Calculated properties

Si (Fd-3m), in shear on (111) along [11-2], other stresses relaxed / r²SCAN / τ_true at shear strain γ = 42% 9.09 GPa / τ_true at shear strain γ = 45.5% 8.84 GPa